Calculated properties

gaseous SiF3(OAc), name: (acetato)trifluorosilane by ωB97M-V//ωB97X-D3(BJ) → C 2p character of the excess-electron orbital in the relaxed anion 49 %, O 2p character of the excess-electron orbital in the relaxed anion 26 %, C 2s character of the excess-electron orbital in the relaxed anion 7 %, H 1s character of the excess-electron orbital in the relaxed anion 6 %, Si 3p character of the excess-electron orbital in the relaxed anion 4 %, fraction of the excess-electron orbital not spanned by the occupied free-atom shells at the anion equilibrium geometry 5 %
gaseous AlMe3(py), name: trimethyl(pyridine)aluminium by ωB97M-V//ωB97X-D3(BJ) → C 2p character of the excess-electron orbital in the relaxed anion 73 %, N 2p character of the excess-electron orbital in the relaxed anion 24 %, rms radius of the added electron's orbital at the anion equilibrium geometry 2.0 angstrom
gaseous Zr(OMe)4(CO), name: carbonyltetramethoxozirconium by ωB97M-V//ωB97X-D3(BJ) → C 2p character of the excess-electron orbital in the relaxed anion 50 %, O 2p character of the excess-electron orbital in the relaxed anion 27 %, Zr 4d character of the excess-electron orbital in the relaxed anion 17 %, fraction of the excess-electron orbital not spanned by the occupied free-atom shells at the anion equilibrium geometry 4 %, rms radius of the added electron's orbital at the anion equilibrium geometry 1.7 angstrom
gaseous ZnCl(hfac), name: chloro(hexafluoroacetylacetonato)zinc by ωB97M-V//ωB97X-D3(BJ) → C 2p character of the excess-electron orbital in the relaxed anion 62 %, O 2p character of the excess-electron orbital in the relaxed anion 28 %, F 2p character of the excess-electron orbital in the relaxed anion 5 %, fraction of the excess-electron orbital not spanned by the occupied free-atom shells at the anion equilibrium geometry 4 %, rms radius of the added electron's orbital at the anion equilibrium geometry 2.0 angstrom
gaseous RuCpEt(CO)2, name: dicarbonyl(cyclopentadienyl)(ethyl)ruthenium by ωB97M-V//ωB97X-D3(BJ) → C 2p character of the excess-electron orbital in the relaxed anion 45 %, Ru 4d character of the excess-electron orbital in the relaxed anion 26 %, O 2p character of the excess-electron orbital in the relaxed anion 15 %, C 2s character of the excess-electron orbital in the relaxed anion 9 %, fraction of the excess-electron orbital not spanned by the occupied free-atom shells at the anion equilibrium geometry 5 %, rms radius of the added electron's orbital at the anion equilibrium geometry 2.1 angstrom
gaseous W(CO)5, name: pentacarbonyltungsten by ωB97M-V//ωB97X-D3(BJ) → C 2p character of the excess-electron orbital in the relaxed anion 46 %, W 5d character of the excess-electron orbital in the relaxed anion 20 %, O 2p character of the excess-electron orbital in the relaxed anion 19 %, W 6s character of the excess-electron orbital in the relaxed anion 5 %, fraction of the excess-electron orbital not spanned by the occupied free-atom shells at the anion equilibrium geometry 7 %, rms radius of the added electron's orbital at the anion equilibrium geometry 2.2 angstrom
gaseous CFBrI, name: bromofluoroiodomethyl radical by ωB97M-V//ωB97X-D3(BJ) → C 2p character of the excess-electron orbital in the relaxed anion 29 %, I 5p character of the excess-electron orbital in the relaxed anion 28 %, C 2s character of the excess-electron orbital in the relaxed anion 18 %, Br 4p character of the excess-electron orbital in the relaxed anion 16 %, F 2p character of the excess-electron orbital in the relaxed anion 6 %, rms radius of the added electron's orbital at the anion equilibrium geometry 2.0 angstrom
gaseous InMe2(acac), name: (acetylacetonato)dimethylindium by ωB97M-V//ωB97X-D3(BJ) → C 2p character of the excess-electron orbital in the relaxed anion 63 %, O 2p character of the excess-electron orbital in the relaxed anion 22 %, H 1s character of the excess-electron orbital in the relaxed anion 9 %, fraction of the excess-electron orbital not spanned by the occupied free-atom shells at the anion equilibrium geometry 5 %, rms radius of the added electron's orbital at the anion equilibrium geometry 2.1 angstrom
gaseous Pt(CO)3, name: tricarbonylplatinum by ωB97M-V//ωB97X-D3(BJ) → C 2p character of the excess-electron orbital in the relaxed anion 64 %, O 2p character of the excess-electron orbital in the relaxed anion 23 %, fraction of the excess-electron orbital not spanned by the occupied free-atom shells at the anion equilibrium geometry 13 %, rms radius of the added electron's orbital at the anion equilibrium geometry 2.4 angstrom
gaseous Ga(allyl)2, name: bis(allyl)gallium by ωB97M-V//ωB97X-D3(BJ) → C 2p character of the excess-electron orbital in the relaxed anion 38 %, Ga 4p character of the excess-electron orbital in the relaxed anion 30 %, Ga 4s character of the excess-electron orbital in the relaxed anion 24 %, rms radius of the added electron's orbital at the anion equilibrium geometry 2.4 angstrom
gaseous GaMe2(hfac), name: (hexafluoroacetylacetonato)dimethylgallium by ωB97M-V//ωB97X-D3(BJ) → C 2p character of the excess-electron orbital in the relaxed anion 63 %, O 2p character of the excess-electron orbital in the relaxed anion 28 %, F 2p character of the excess-electron orbital in the relaxed anion 5 %, rms radius of the added electron's orbital at the anion equilibrium geometry 2.0 angstrom
gaseous CH, name: methylidyne by ωB97M-V//ωB97X-D3(BJ) → C 2p character of the excess-electron orbital in the relaxed anion 99 %, rms radius of the added electron's orbital at the anion equilibrium geometry 1.4 angstrom
gaseous Mo(C4H6)(CO)3, name: (butadiene)tricarbonylmolybdenum by ωB97M-V//ωB97X-D3(BJ) → C 2p character of the excess-electron orbital in the relaxed anion 53 %, Mo 4d character of the excess-electron orbital in the relaxed anion 24 %, O 2p character of the excess-electron orbital in the relaxed anion 12 %, fraction of the excess-electron orbital not spanned by the occupied free-atom shells at the anion equilibrium geometry 5 %, rms radius of the added electron's orbital at the anion equilibrium geometry 2.2 angstrom
gaseous iPrCp, name: isopropylcyclopentadienyl radical by ωB97M-V//ωB97X-D3(BJ) → C 2p character of the excess-electron orbital in the relaxed anion 98 %, rms radius of the added electron's orbital at the anion equilibrium geometry 1.9 angstrom
gaseous ScCl3(CO), name: carbonyltrichloroscandium by ωB97M-V//ωB97X-D3(BJ) → C 2p character of the excess-electron orbital in the relaxed anion 36 %, Sc 3d character of the excess-electron orbital in the relaxed anion 25 %, O 2p character of the excess-electron orbital in the relaxed anion 18 %, Cl 3p character of the excess-electron orbital in the relaxed anion 6 %, fraction of the excess-electron orbital not spanned by the occupied free-atom shells at the anion equilibrium geometry 14 %, rms radius of the added electron's orbital at the anion equilibrium geometry 1.8 angstrom
gaseous IrI(CO)3, name: tricarbonyliodoiridium by ωB97M-V//ωB97X-D3(BJ) → C 2p character of the excess-electron orbital in the relaxed anion 40 %, Ir 5d character of the excess-electron orbital in the relaxed anion 17 %, O 2p character of the excess-electron orbital in the relaxed anion 17 %, I 5p character of the excess-electron orbital in the relaxed anion 9 %, C 2s character of the excess-electron orbital in the relaxed anion 7 %, fraction of the excess-electron orbital not spanned by the occupied free-atom shells at the anion equilibrium geometry 10 %
gaseous Ir(Me-amd)(cod), name: (1,5-cyclooctadiene)(N,N'-dimethylacetamidinato)iridium by ωB97M-V//ωB97X-D3(BJ) (remark: more diffuse functions might bind the anion more; the ion is at best metastable) → C 2p character of the excess-electron orbital in the relaxed anion 48 %, N 2p character of the excess-electron orbital in the relaxed anion 15 %, H 1s character of the excess-electron orbital in the relaxed anion 10 %, Ir 5d character of the excess-electron orbital in the relaxed anion 5 %, C 2s character of the excess-electron orbital in the relaxed anion 4 %, fraction of the excess-electron orbital not spanned by the occupied free-atom shells at the anion equilibrium geometry 17 %
gaseous Ru(C6H6)(chd), name: (benzene)(1,3-cyclohexadiene)ruthenium by ωB97M-V//ωB97X-D3(BJ) (remark: more diffuse functions might bind the anion more; the ion is at best metastable) → C 2p character of the excess-electron orbital in the relaxed anion 74 %, Ru 4d character of the excess-electron orbital in the relaxed anion 13 %, fraction of the excess-electron orbital not spanned by the occupied free-atom shells at the anion equilibrium geometry 6 %, rms radius of the added electron's orbital at the anion equilibrium geometry 2.4 angstrom
gaseous CHF=CF, name: 1,2-difluorovinyl radical by ωB97M-V//ωB97X-D3(BJ) → C 2p character of the excess-electron orbital in the relaxed anion 56 %, C 2s character of the excess-electron orbital in the relaxed anion 24 %, F 2p character of the excess-electron orbital in the relaxed anion 15 %, fraction of the excess-electron orbital not spanned by the occupied free-atom shells at the anion equilibrium geometry 5 %, rms radius of the added electron's orbital at the anion equilibrium geometry 1.3 angstrom
gaseous Cu(acac)(CNMe), name: (acetylacetonato)(methyl isocyanide)copper by ωB97M-V//ωB97X-D3(BJ) (remark: the ion is at best metastable) → C 2p character of the excess-electron orbital in the relaxed anion 65 %, N 2p character of the excess-electron orbital in the relaxed anion 11 %, Cu 3d character of the excess-electron orbital in the relaxed anion 5 %, fraction of the excess-electron orbital not spanned by the occupied free-atom shells at the anion equilibrium geometry 9 %, rms radius of the added electron's orbital at the anion equilibrium geometry 2.1 angstrom
gaseous IrCp(CO)(CNMe), name: carbonyl(cyclopentadienyl)(methyl isocyanide)iridium by ωB97M-V//ωB97X-D3(BJ) (remark: the ion is at best metastable) → C 2p character of the excess-electron orbital in the relaxed anion 58 %, Ir 5d character of the excess-electron orbital in the relaxed anion 18 %, N 2p character of the excess-electron orbital in the relaxed anion 9 %, C 2s character of the excess-electron orbital in the relaxed anion 7 %, rms radius of the added electron's orbital at the anion equilibrium geometry 2.2 angstrom
gaseous CH2Cl, name: chloromethyl radical by ωB97M-V//ωB97X-D3(BJ) → C 2p character of the excess-electron orbital in the relaxed anion 70 %, C 2s character of the excess-electron orbital in the relaxed anion 14 %, Cl 3p character of the excess-electron orbital in the relaxed anion 13 %, rms radius of the added electron's orbital at the anion equilibrium geometry 1.5 angstrom
gaseous ZnCl2(C2H4), name: dichloro(ethylene)zinc by ωB97M-V//ωB97X-D3(BJ) → C 2p character of the excess-electron orbital in the relaxed anion 83 %, Zn 4s character of the excess-electron orbital in the relaxed anion 5 %, fraction of the excess-electron orbital not spanned by the occupied free-atom shells at the anion equilibrium geometry 5 %, rms radius of the added electron's orbital at the anion equilibrium geometry 1.9 angstrom
gaseous Ir(MeCp)2, name: bis(methylcyclopentadienyl)iridium by ωB97M-V//ωB97X-D3(BJ) → C 2p character of the excess-electron orbital in the relaxed anion 49 %, Ir 5d character of the excess-electron orbital in the relaxed anion 42 %, rms radius of the added electron's orbital at the anion equilibrium geometry 2.1 angstrom